## Hf2MoAl (Fm-3m)
r2SCAN results
unscreened plasma energy of free electrons: 3.67 eV
lowest plasmon: 17.43 eV
sunlight absorbed by an opaque piece: 45 %
daylight through a 10 nm film: 25 %
mean interband ε2 from 800 to 2500 nm: 28